First-principles data

crystal, system, theory, remark, result
H impurity at the Ru(0001)/Ti(0001) CSL interface, "areal solute density 1/1.01 nm⁻², commensurate 16:13 surface cells, θ = 13.9°, ε(Ti) = 2.2%, 2.2%", RPBE, "the same calculation in r2SCAN missed its lab check; an idealized interface, with no sites tried inside the Ti; the conductor would break within itself first", "Rice-Wang ΔW_sep per solute, solute retained on the cleaved Ru surface (< 0 embrittling) 0.06 eV"
interstitial F at the Σ9 (221)[1-10] symmetric tilt grain boundary in CsCl-type NiAl, one solute atom per 0.74 nm², DFT-PBEsol, not checked against measurements; the cut leaves faces that lie above the crystal's plain ones, "Rice-Wang embrittlement energy per solute atom, signed negative for embrittlers and positive for cohesion enhancers, solute not redistributed after cleavage -1.73 eV"
Cl substituting for Si at the coincidence interface of Pnma NiSi(010) with two sheets of graphene, "1 solute atom/1.13 nm², supercell matching 4:21 surface cells, rotation θ = 12.6°, ε(graphene) = 2.4%, 1%", RPBE+D4, "the same calculation in r2SCAN missed its lab check; an idealized interface, with no sites tried inside the graphene", "free-surface minus interface segregation energy per solute atom (Rice-Wang, negative = embrittling), with the solute on the NiSi fracture surface -0.70 eV"
solute B at a Σ = 3 (110) twist boundary in BCC Mo, 1 solute atom per 0.84 nm², DFT-PBEsol, only its sign in r2SCAN was checked against measurements, "Rice-Wang ΔW_sep per solute, most favorable free-surface site on either side of the fracture (< 0 embrittling) -0.37 eV"
Co at the coincidence interface of Cu(111) with Ti(0001), "one solute atom per 0.66 nm², matched at 4:3 surface cells, rotated by 30°, Ti strained by -0.6% and -0.6%", DFT (r2SCAN), "this method missed its lab check; an idealized interface, with no sites tried inside the Ti; the conductor would break within itself first", "Rice-Wang ΔW_sep per solute, solute retained on the cleaved Ti surface (< 0 embrittling) 0.38 eV; change in work of separation per area for cleavage that leaves the solute on titanium 0.09 J/m^2"
Sn at the Cu(111)/TiN(111) coincidence interface with N-terminated TiN, "area per solute 0.66 nm², supercell with 4:3 surface cells, rotation angle 30°, in-plane strains in TiN of -2.4% and -2.4%", DFT (r2SCAN), "this method missed its lab check; an idealized interface, with no sites tried inside the TiN", "Rice-Wang ΔW_sep per solute, solute retained on the cleaved Cu surface (< 0 embrittling) -1.58 eV; change in work of separation per area for cleavage that leaves the solute on copper -0.38 J/m^2"
Ti segregant at the Ta-terminated Rh(111)/WC-type TaN(0001) coincidence interface, "area per solute 1.00 nm², supercell with 16:13 surface cells, rotation angle 13.9°, in-plane strains in TaN of 1.5% and 1.5%", DFT-PBEsol, "the same calculation in r2SCAN missed its lab check; an idealized interface, with no sites tried inside the TaN; the conductor would break within itself first", "Rice-Wang ΔW_sep per solute, solute retained on the cleaved Rh surface (< 0 embrittling) -0.41 eV"
Cl at the Mo(110)/TiN(111) coincidence interface with N-terminated TiN, "area per solute 0.98 nm², supercell with 14:13 surface cells, rotation angle 0.8°, in-plane strains in TiN of 0.2% and -2.7%", RPBE, "the same calculation in r2SCAN missed its lab check; an idealized interface, with no sites tried inside the TiN; the fracture surfaces are metastable", "free-surface minus interface segregation energy per solute atom (Rice-Wang, negative = embrittling), with the solute on the TiN fracture surface -3.78 eV"
Cl at the (10-12)[1-210] symmetric tilt grain boundary in hcp Ru, one solute atom per 0.69 nm², DFT-PBEsol, only its sign in r2SCAN was checked against measurements, "Rice-Wang embrittlement energy per solute atom, signed negative for embrittlers and positive for cohesion enhancers, solute not redistributed after cleavage -3.75 eV"
P substituting for Ni at the (011) twin boundary in MnP-type NiSi, one solute atom per 0.66 nm², RPBE, not checked against measurements, "Rice-Wang ΔW_sep per solute, most favorable free-surface site on either side of the fracture (< 0 embrittling) -1.65 eV"
interstitial nitrogen at the (103)/[010] symmetric tilt boundary in MoSi₂ (C11b structure), 1 solute atom per 0.99 nm², RPBE, not checked against measurements, "Rice-Wang embrittlement energy per solute atom, signed negative for embrittlers and positive for cohesion enhancers, solute not redistributed after cleavage -2.55 eV"
S substituting for Al at the coincidence interface of RhAl(110) with O-terminated α-quartz SiO2(0001), "one solute atom per 1.25 nm², matched at 10:6 surface cells, rotated by 0°, SiO2 strained by 0.9% and -1.1%", RPBE, "the same calculation in r2SCAN missed its lab check; an idealized interface, with no sites tried inside the SiO2; the partner has distorted; a lower structure may exist; the conductor would break within itself first; the fracture surfaces are metastable; the bare oxygen-rich face may have a lower form", "free-surface minus interface segregation energy per solute atom (Rice-Wang, negative = embrittling), with the solute on the RhAl fracture surface -3.39 eV"